Simulation summary

[HSE06 hybrid DFT] molybdenum nitride MoN (#194), Sr on the Mo site (Sr_Mo) (site 1 of 2), site fraction 1/16: DOS near E_F (about ±0.4 eV) = 0.279 states/eV per atom
[HSEsol] francium rubidium niobium telluride Fr2RbNbTe4 (#121), (100)-oriented surface, film thickness 18.4 Å (remark: doubtful: the cells may differ in a second way, such as a distortion that only some of them made, so their differences needn't come from the stated change): calculated lowest direct bandgap = 1.823 eV
[r²SCAN+D3(BJ)] InAl5Te3Se3 (#8): average distance from Al to its 4 nearest neighbors = 2.558 Å
[r²SCAN-L] W3VSe5Te3 (#6) (remark: doubtful: it includes the strain energy of another functional's geometry): ΔH_f = -0.4 eV atom⁻¹
[DFT (PBEsol)] β-OsP4(001) slab (#2), film thickness 18.7 Å: ionisation energy = 5.2 eV
[BEEF-vdW] PtCo2CuRuAl5 (Cm): DOS near E_F (about ±0.4 eV) = 0.650 states/eV per atom, E_mix (ref. PtCo2Cu2Al5 and PtCo2Ru2Al5, both C2/m) = -1.837 meV atom⁻¹
[r2SCAN meta-GGA] NbAsTe (#12): average volume per atom = 21 Å3/atom
[rVV10] BaSeS (#63), ultrathin sheet, number of layers: 1: cleaving energy = 0.5 J/m^2